Calculated properties

Q: What does r²SCAN give for an O atom (bonded to 2 In and 1 Zn; to 2 In, 1 Ga and 1 Zn without the defect; 2.95 Å from the defect) at an O vacancy holding one H (charge -1; as H on metal; the missing O was bonded to 2 In, 1 Ga and 1 Zn; nearest metals In at 1.3 Å, In at 2.1 Å, Ga at 2.3 Å, Zn at 2.7 Å and Ga at 3.4 Å) in amorphous InGaZnO4 quenched at 3 K/ps (remark: such values missed their lab check; a learned potential made the glass; metals trap two of the electrons, and in HSE06 such forms are almost never as stable as charge +1)?
A: The nuclear quadrupole coupling constant C_Q of ¹⁷O is -2.90 MHz and the EFG asymmetry parameter η is 0.67.